Calculated properties

LDA run on CsKSb₂SSe₃ (P1, No. 1) finished: mean electron mass = 0.48 electron masses
PET-OMat-S (machine-learned potential) run on Ca₂PdSe (R3̄m, No. 166) finished: elastic constant C44 = 29.69 GPa, Poisson's ratio (Hill average) = 0.278, longitudinal speed of sound in a polycrystal = 4.238 km/s, transverse speed of sound in a polycrystal = 2.351 km/s, elastic Debye temperature = 262.2 K
GW (G₀W₀@HSE06) run on Sc₂InAlN₄ (Pm, No. 6), +1% biaxial strain in the (010) plane finished: calculated band gap = 3.1 eV
LDA run on ZrNiCuSi₂ (I4̄m2, No. 119) finished: lowest optical phonon at the zone centre (negative if imaginary) = 166.4 cm⁻¹
HSE06 run on BaLaGa₄ (P6/mmm, No. 191) finished: bulk modulus = 54 GPa
BEEF-vdW run on CsGeSb (P3m1, No. 156) finished: elastic constant C44 = 14.77 GPa, Poisson's ratio (Hill average) = 0.253, longitudinal speed of sound in a polycrystal = 2.874 km/s, transverse speed of sound in a polycrystal = 1.654 km/s, elastic Debye temperature = 162.0 K
r2SCAN run on hafnium germanate (P2₁2₁2, No. 18) finished: hole mass (harmonic mean over directions) = 1.544 m_e
LAK run on Mg₂Sn₂PAs₃ (C2, No. 5) finished: calculated band gap = 1.4 eV